The reaction O-H* + HfCl4 → O-HfCl3* + HCl at a full inhibitor layer of aniline (bound by aniline + OH* → C6H6N* + H2O; 4.3 per nm²), less one molecule per cell, on amorphous InGaZnO4 with 6.9 OH per nm² (1.16 nm² cell) was studied in rev-vdW-DF2//r²SCAN+rVV10 (remark: not checked against measurements; from a constrained structure, not a true saddle; one patch of a glass that a learned potential made; the slab has a lower form), where its ΔE‡ relative to the separated reactants equals -0.13 eV, its activation energy from the adsorbed state equals 0.91 eV and its increase in TS energy caused by the inhibitor, relative to the uninhibited surface, each at its best site equals 1.31 eV.
Within PBEsol ΔSCF on r²SCAN+rVV10 geometries, a Ga atom (bonded to 6 O) of gaseous tris(acetylacetonato)gallium (Ga(acac)3) (single molecule in vacuum) (remark: its lab check passed, but lacked some of these elements) is found to have a ΔE<sub>B</sub>(Ga 2p3/2) with Ga bonded to 3 C in gas-phase GaMe3 as zero of -0.70 eV.
The reaction O(surface) + Cl2(g) → 2 Cl(surface) + 1/2 O2(g) on initially bare anatase TiO2(101), after replacing 7.8 O per nm² by 2 Cl each (1.16 nm² cell) was studied in r²SCAN+rVV10 (remark: not checked against measurements; a rebuilt layer, which a real surface needn't reach), where its average ΔE of reaction over the coverage range from zero to the present coverage equals 0.04 eV.
One CO2 molecule in borophosphosilicate glass with three B and two P to 14 Si (modelled as Si28B6P4O75) (at one cell's bottleneck, in a ring of 5 Si, 3 B, 1 P and 9 O atoms, centred 1.69 Å from the nearest atom of the undisturbed glass, closest contact C to O 2.37 Å) was studied in PBE0-D3(BJ) on r²SCAN+rVV10 geometries (remark: not checked against measurements; the glass is a bond-switching model), where its bottleneck energy of the easiest permeation path through the glass, relative to the permeant in vacuum equals 1.44 eV and its bottleneck energy of the easiest diffusion path through the glass, relative to the most stable site equals 1.83 eV.